Simulation summary

formula & space group & measured & method & ΔH_f [eV/atom] \\
\hline
lithium zinc silicide (Li₄Zn₅Si₃) & Pmm2 & - & r2SCAN+rVV10 & -0.12 \\
lead hafnium oxide (PbHf₂O₅) & Amm2 & - & DFT-HSE06 & -2.92 \\
Si(CN₂)₂ & Pn-3m & - & r2SCAN+D4 & -0.21 \\
copper nickel oxide (CuNi₃O₄) & I4/mmm & - & DFT-r2SCAN & -1.00 \\
LiZrPt2 & P63/mmc & - & DFT-r2SCAN & -0.96 \\
titanium tin carbide (Ti₃SnC) & Pm-3m & - & r2SCAN+rVV10 & -0.68 \\
potassium yttrium copper oxide (KY₂CuO₄) & P-3m1 & - & DFT-r2SCAN & -2.80 \\
barium silver arsenide (BaAg₆As₂) & P4/mmm & - & DFT-r2SCAN & -0.31 \\
ThGeO₄ & P-43m & - & DFT-r2SCAN & -2.70 \\
potassium thallium vanadium oxide (K₂Tl₂V₂O₇) & P-3m1 & - & DFT-r2SCAN & -2.19 \\
RbNaSO₃ & P-3m1 & - & r2SCAN+rVV10 & -1.87 \\
Ta-Ga compound Ta₃Ga₂ & P4/mbm & - & r2SCAN+rVV10 & -0.38 \\
KInSbH & P3m1 & - & DFT-r2SCAN & -0.40 \\
hafnium zirconium oxide (HfZrO₄) & P-4m2 & - & DFT-r2SCAN & -3.73 \\
Tb-Hg-Pb compound TbHgPb & P6₃mc & - & DFT-r2SCAN & -0.41 \\
SrAgP & P63/mmc & - & DFT-PBE & -0.78 \\
YGeS & P4/nmm & - & DFT-r2SCAN & -1.52 \\
brookite TiO₂ & Pbca & formation enthalpy = -941.8 kJ/mol (brookite, 298 K) & DFT-r2SCAN & -3.32 \\
KOH & P2₁/c & KOH (P21/m): formation enthalpy = -425.85 kJ/mol (298 K) & DFT-HSE06 & -1.35 \\
TlAs₄O₆Br & P6/mmm & - & rev-vdW-DF2 & -1.20 \\
barium technetium ruthenium boride (BaTcRuB₂) & I-4m2 & - & DFT-r2SCAN & -0.26 \\
Li₄BN₂Cl & P4/mmm & - & DFT-r2SCAN & -1.21 \\
rhodium uranium oxide (Rh₂UO₆) & P4₂/mnm & - & DFT-r2SCAN & -1.99 \\
yttrium ruthenium iodide (Y₃RuI₃) & P2₁/m & - & r2SCAN+rVV10 & -1.14 \\